At the EAM (force field) level, Ti3TaCo4 [R-3m, no. 166] shows a frequency of the lowest Γ-point optical mode (negative values denote imaginary frequencies) of 90.92 cm-1.

According to PET-OMAD-S+D3(BJ) (machine-learned potential), TlNa4Cl5 [Immm, no. 71] has a frequency of the lowest Γ-point optical mode (negative values denote imaginary frequencies) of 25.09 cm-1.

At the SevenNet-0 (machine-learned potential) level, LaLuRu2O6 [R3, no. 146] (remark: doubtful: it relaxed to a cell whose proportions differ from the given one's by over 8%) shows a frequency of the lowest Γ-point optical mode (negative values denote imaginary frequencies) of 96.50 cm-1.

According to HISS, Nb6MnAl [Pm-3, no. 200] has a frequency of the lowest Γ-point optical mode (negative values denote imaginary frequencies) of 97.43 cm-1.

According to MACE-MPA-0 (machine-learned potential), Mn2Fe5Pd3 [P2/m] has a frequency of the lowest Γ-point optical mode (negative values denote imaginary frequencies) of 56.73 cm-1.

According to MACE-MPA-0 (machine-learned potential), Sr2Rh4NiSn3 [P-4m2, no. 115] has a frequency of the lowest Γ-point optical mode (negative values denote imaginary frequencies) of 23.42 cm-1.

According to EAM (force field), Cu5Al4 [I4/mmm, no. 139] has a frequency of the lowest Γ-point optical mode (negative values denote imaginary frequencies) of 133.9 cm-1.

According to r²SCAN+D3(BJ), C12H14N4O6Zn [P-1] (at 2 GPa) has a frequency of the lowest Γ-point optical mode (negative values denote imaginary frequencies) of 42.36 cm-1.

According to PET-OMat-S (machine-learned potential), Rh2CoPb [I4/mmm, no. 139] has a frequency of the lowest Γ-point optical mode (negative values denote imaginary frequencies) of 123.5 cm-1.

At the DFT (PBEsol) level, Ti4NiAg [P4/mmm] shows a frequency of the lowest Γ-point optical mode (negative values denote imaginary frequencies) of 96.37 cm-1.

According to MACE-MPA-0 (machine-learned potential), LiHfRhGe [F-43m] has a frequency of the lowest Γ-point optical mode (negative values denote imaginary frequencies) of 167.9 cm-1.

At the PET-OMat-S (machine-learned potential) level, Y2Sn3Si2 [C2/m] shows a frequency of the lowest Γ-point optical mode (negative values denote imaginary frequencies) of 64.66 cm-1.

According to SevenNet-l3i5 (machine-learned potential), HfTi2V2N5 [R3m, no. 160] has a frequency of the lowest Γ-point optical mode (negative values denote imaginary frequencies) of 77.21 cm-1.

At the SevenNet-l3i5 (machine-learned potential) level, Cs3SO4Br [P-43m, no. 215] shows a frequency of the lowest Γ-point optical mode (negative values denote imaginary frequencies) of -60.03 cm-1.

At the DFT (PBEsol) level, C4H10Cl2N6O4Zn [P2_1/c, no. 14] shows a frequency of the lowest Γ-point optical mode (negative values denote imaginary frequencies) of 33.76 cm-1, an average high-frequency dielectric constant of 2.795 and a polarization-averaged long-wavelength refractive index of 1.672.

At the rVV10 level, C7H7ClO4 [P-1, no. 2] shows a frequency of the lowest Γ-point optical mode (negative values denote imaginary frequencies) of 40.06 cm-1.

At the SevenNet-0 (machine-learned potential) level, ScMnPt2 [P4/mmm] shows a frequency of the lowest Γ-point optical mode (negative values denote imaginary frequencies) of 67.62 cm-1.

At the PET-MAD-S 1.6 (machine-learned potential) level, BaZnGa2Ge [I-4m2, no. 119] shows a frequency of the lowest Γ-point optical mode (negative values denote imaginary frequencies) of 37.75 cm-1.

According to SevenNet-l3i5 (machine-learned potential), Cd3Mg3TeS3Se2 [Cm] has a frequency of the lowest Γ-point optical mode (negative values denote imaginary frequencies) of 39.55 cm-1.

According to hybrid DFT (HSE06), K2ZrTaO6 [Fm-3m, no. 225] has a frequency of the lowest Γ-point optical mode (negative values denote imaginary frequencies) of 158.9 cm-1.

According to SevenNet-l3i5 (machine-learned potential), Ta4NbMo5 [P4/mmm, no. 123] has a frequency of the lowest Γ-point optical mode (negative values denote imaginary frequencies) of 43.54 cm-1.

According to DFT (r2SCAN), Ca2LaPt2PdPb3 [Amm2, no. 38] has a frequency of the lowest Γ-point optical mode (negative values denote imaginary frequencies) of 57.36 cm-1.

At the DFT (PBEsol) level, Mg2Zn5S7 [R3m] shows a frequency of the lowest Γ-point optical mode (negative values denote imaginary frequencies) of 32.67 cm-1.

At the DFT (PBEsol) level, Cr7Sn [I4/mmm, no. 139] (remark: doubtful) shows a frequency of the lowest Γ-point optical mode (negative values denote imaginary frequencies) of 146.5 cm-1.